Simulation summary

formula & symmetry & case & theory & average volume per atom [Å³ per atom] \\
\hline
Ir2 Rh2 Sc3 Zr1 & P4mm, No. 99 & - & DFT (r2SCAN) & 17.0 \\
LaHf & Pm-3m & - & DFT (PBEsol) & 26.3 \\
Al10 Co3 Ni1 Ti2 & Amm2, No. 38 & +1.6% uniaxial strain along [010] & MACE-MPA-0 (machine-learned potential) & 13.9 \\
Sc3InAlN5 & R3m & at 6 GPa & DFT (r2SCAN) & 10.8 \\